Calculated properties

crystal  symmetry  case  experiment  theory  remark  result
rhombohedral Br6MnNa2Sn  R3  neutral antisite Na on the Sn sublattice (Na_Sn), 40-atom host supercell, chemical potentials taken from the elemental phases  -  SevenNet-l3i5 (machine-learned potential)  -  ΔE_f -1.67 eV
chalcopyrite AgGaS2  I-42d  -  band gap 2.56 eV  vdW-DF2  -  calculated widest DOS gap near the Fermi level E_F 1.143 eV; calculated E_LUMO − E_HOMO 1.143 eV
trigonal NiS6Ti3  P-31c  Sn atom occupying a Ni lattice site (Sn_Ni), 1 out of 4  -  HSE  -  D(E) averaged from about 0.4 eV below to about 0.4 eV above E_F 0.282 states/eV per atom
BaZn3Ga  I4mm  -  -  BEEF-vdW  doubtful: it includes the strain energy of another functional's geometry  enthalpy of formation -0.28 eV atom⁻¹
monoclinic GeN4Y2Zn  Pm  As atom occupying a N lattice site (As_N) (next to 2 Ge), 1 out of 16  -  GGA-PBEsol  -  energy of substitution -1.29 eV
Au2Sn3  P63/mmc  -  -  HSE  -  D(E) averaged from about 0.2 eV below to about 0.2 eV above E_F 0.384 states/eV per atom
tetragonal Co3Ni2Si10  I4/mmm  Zn atom occupying a Si lattice site (Zn_Si) (site 1 of 3), with 10% zinc  -  r²SCAN  -  D(E) averaged from about 0.4 eV below to about 0.4 eV above E_F 0.330 states/eV per atom
orthorhombic CoNi3Zr4  Pmm2  W atom occupying a Zr lattice site (W_Zr) (next to 4 Co and 3 Ni), 1 out of 16  -  HSE  -  D(E) averaged from about 0.4 eV below to about 0.4 eV above E_F 0.499 states/eV per atom
cubic MoNb  Fd-3m  (1 1 0) surface plane, 9.0 Å thick layer  -  HSE  -  electron work function 4.46 eV
monoclinic HfO8SiTi2  P2/m  neutral antisite Si on the Ti sublattice (Si_Ti), 48-atom host supercell, chemical potentials taken from the elemental phases  -  r²SCAN  -  ΔE_f 2.03 eV
monoclinic InN6Sc2Y3  C2/m  Zr atom occupying an Y lattice site (Zr_Y) (site 1 of 2), 1 out of 9  -  SevenNet-l3i5+D3(BJ) (machine-learned potential)  -  energy of substitution -0.54 eV
L12 Rh3V  -  (1 1 1) surface plane, 6.5 Å thick layer  -  MVS  -  electron work function 5.06 eV
tetragonal Mo2PtRh  P4/mmm  neutral vacant Mo site (Va_Mo), 32-atom host supercell, chemical potentials taken from the elemental phases  -  HSE  doubtful: it includes the strain energy of another functional's geometry  ΔE_f 2.62 eV
orthorhombic AgCa2In  Pmma  (0 0 1) surface plane, 10.5 Å thick layer  -  MS1  doubtful  D(E) averaged from about 0.2 eV below to about 0.2 eV above E_F 0.722 states/eV per atom
Sr2Cu3O5  Cmmm  -  -  r²SCAN  -  D(E) averaged from about 0.2 eV below to about 0.2 eV above E_F 0.311 states/eV per atom
tetragonal GeTaTi2  P4/mmm  (1 1 0) surface plane, 11.7 Å thick layer  -  r²SCAN  -  surface energy σ 1.92 J/m^2
trigonal PtSn6Sr2  P-3m1  -  -  BEEF-vdW  doubtful: it includes the strain energy of another functional's geometry  enthalpy of formation -0.45 eV atom⁻¹
trigonal Cr4Mo2V3  P-3m1  (10-10) surface plane, 14.4 Å thick layer  -  HSE  -  D(E) averaged from about 0.2 eV below to about 0.2 eV above E_F 0.508 states/eV per atom
tetragonal Se4Ti5  I4/m  C atom occupying a Se lattice site (C_Se), 1 out of 12  -  r2SCAN+rVV10  -  D(E) averaged from about 0.4 eV below to about 0.4 eV above E_F 0.754 states/eV per atom
orthorhombic AuS3Ta  Cmcm  -  -  GGA-PBEsol  -  volume 17.9 Å³/atom
rhombohedral C2HfN3Ti4  R3m  neutral vacant Ti site (Va_Ti) (site 4 of 4), 40-atom supercell  -  r2SCAN+SOC  -  D(E) averaged from about 0.4 eV below to about 0.4 eV above E_F 0.274 states/eV per atom
MgVO3  Cmcm  (010) surface, 5.1 Å film  -  r²SCAN  -  highest spin moment of any atom 0.763 μB
MnAu9Ag2  P4/mmm  neutral Au-on-Ag antisite, 24-atom cell, from the pure elements  -  DFT-LDA  not the ground state; doubtful: it includes the strain energy of another functional's geometry  ΔE_f 0.12 eV
In2Te  Cmcm  (010) surface, 19.4 Å film  -  GGA-PBEsol  -  electron work function 4.40 eV
monoclinic Pd3SeTe3  Cm  -  -  r²SCAN  -  D(E) averaged from about 0.4 eV below to about 0.4 eV above E_F 0.494 states/eV per atom; Hill-averaged shear modulus G_H 24.41 GPa; E_VRH 66.00 GPa; formation energy referenced to the C2/m phases of Pd3Te4 and Pd3Se4 9.102 meV/atom; Poisson's ratio (Voigt–Reuss–Hill average) 0.352; longitudinal sound velocity v_l (polycrystalline) 3.614 km/s
hexagonal SiZr2  P-62m  (10-10) surface plane, 19.0 Å thick layer  -  PET-OMAD-S (machine-learned potential)  -  surface energy σ 1.87 J/m^2
Sr3Ag8In3  C2/m  -  -  r²SCAN  -  cell length a 10.93 Å; unit-cell parameter b 14.23 Å; cell length c 4.791 Å
cubic In2NZr6  Fm-3m  O atom occupying a N lattice site (O_N), 1 out of 4  -  MACE-MPA-0 (machine-learned potential)  -  energy of substitution -1.64 eV
tetragonal AuFe2Zr3  P4/mmm  (1 0 1) surface plane, 5.9 Å thick layer  -  HSE  doubtful: it includes the strain energy of another functional's geometry  surface energy σ 1.57 J/m^2
hexagonal CuInSc  P63/mmc  (11-20) surface plane, 9.0 Å thick layer  -  GGA-PBEsol  -  electron work function 4.35 eV
cubic GePt7  Fm-3m  neutral vacant Ge site (Va_Ge), 32-atom supercell  -  DFT-LDA  -  D(E) averaged from about 0.4 eV below to about 0.4 eV above E_F 1.034 states/eV per atom
monoclinic N6PSbZn4  Cm  -  -  GGA-PBEsol  -  average electron effective mass 0.20 mₑ